First-principles data

underdense amorphous InGaZnO$_4$ of density 5.53 g/cm³, O atom (bonded to 3 In; 1.79 Å from the defect) at interstitial H (charge +1; as a hydroxyl; nearest metals Ga at 2.3 Å, In at 2.8 Å, In at 2.9 Å, In at 3.2 Å and In at 3.3 Å) by DFT (r2SCAN) (remark: not checked against measurements; a learned potential made the glass; without the cell's charged background, about 0.2 eV higher per unit of positive charge; with the core hole its sign may differ) => initial-state O 1s binding energy relative to the average for oxygen in the defect-free film -0.06 eV, O 1s BE shift (initial state only, same atom, defective minus pristine) 0.34 eV